Calculated properties

NaHg2GaTe4 (I-42m, tetragonal), on the lattice of AgHg2GaTe4 / MACE-MPA-0 (machine-learned potential) (remark: without LO-TO splitting) / maximum zone-center phonon frequency (no LO-TO splitting): 193 cm^-1
Sc2Au3In2 (R-3m, rhombohedral), on the lattice of Sc2Rh3In2 / PBEsol / DOS within ~0.2 eV of EF: 0.546 states/eV per atom
2H-niobium diselenide / HSE06+D3(BJ) / lowest zone-centre optic mode frequency (negative when imaginary): 23.33 cm^-1
BiTeF (P3m1, trigonal), +1.6% uniaxial strain along [11-20], other dimensions held / SevenNet-0+D3(BJ) (machine-learned potential) (remark: doubtful: it relaxed to a cell whose proportions differ from the given one's by over 8%) / lowest zone-centre optic mode frequency (negative when imaginary): 74.97 cm^-1
Cs2LiTlCl6 (Fm-3m, cubic) / r²SCAN (remark: without LO-TO splitting) / maximum zone-center phonon frequency (no LO-TO splitting): 264 cm^-1
lutetium titanate (Lu2Ti2O7) (C2/m, monoclinic), +3% uniaxial strain along [001], other dimensions held / HSE06+BSE (remark: doubtful) / binding energy Eb of the lowest-energy direct exciton: 1.126 eV / energy of the first bright exciton: 4.433 eV / index of refraction at 589 nm (excitons included): 2.082
Zn2Pd3PtSi4 (C2, monoclinic) / r²SCAN / DOS within ~0.4 eV of EF: 0.282 states/eV per atom / highest Γ-point phonon frequency of the simulation cell: 396.8 cm^-1 / energy of mixing ΔE_mix (reference states: ZnPt2Si2 and ZnPd2Si2, both in space group C2/m): -4.137 meV atom⁻¹
LuInTe2 (R3m) / r2SCAN0 / computed Eg (direct): 2.759 eV
KNa2As (Fm-3m, cubic) / HSE12 / c44: 17.39 GPa / Poisson's ratio νH in the Hill approximation: 0.227 / longitudinal acoustic velocity (polycrystalline average): 4.010 km/s / transverse wave speed cT in a polycrystalline solid: 2.385 km/s / Debye temperature from elastic constants: 269.9 K
MgZn5 (R32, rhombohedral) / PBEsol / ρ(300 K): 10 μΩ·cm; vs measured: MgZn5 (phase not stated): resistivity = 23.697 μΩ cm (polycrystal, 313 K, electrical conductivity, deformed sample)
Rh2ZnSi (P4/mmm), on the lattice of Rh2ZnAl / HSE06 / computed band gap: 0.0 eV
BeAg2SnS4 (I-42m) / PET-OMAD-S (machine-learned potential) / c44: 30.02 GPa / Poisson's ratio νH in the Hill approximation: 0.349 / longitudinal acoustic velocity (polycrystalline average): 4.497 km/s / transverse wave speed cT in a polycrystalline solid: 2.163 km/s / Debye temperature from elastic constants: 264.6 K